BN in F-43m, vacancy of B next to interstitial H, charge -1, spin 1/2, about Cs symmetry, nucleus: N with 4 B at 1.56 to 1.58 Å, 2.43 Å from the atom with the most spin by DD-PBE0 on HSE06 geometries -> ¹⁴N isotropic hyperfine coupling constant 7.17 MHz, dipolar hyperfine coupling T of ¹⁴N (A∥ = A_iso + 2T) 2.59 MHz, e²Qq/h (¹⁴N) 0.14 MHz, site spin magnetisation (Voronoi-cell integration) 0.040 electrons
AlN, Hf_Al-Hf_Al associate, charge 0, spin 1, about Cs symmetry, nucleus: N with 2 Al at 1.80 to 1.85 Å and 2 Hf at 2.06 Å, 2.06 Å from the atom with the most spin by PBEsol on HSE06 geometries (remark: the ground state is unsure) -> ¹⁴N isotropic hyperfine coupling constant 0.23 MHz, dipolar hyperfine coupling T of ¹⁴N (A∥ = A_iso + 2T) 1.06 MHz, e²Qq/h (¹⁴N) 0.56 MHz, site spin magnetisation (Voronoi-cell integration) 0.120 electrons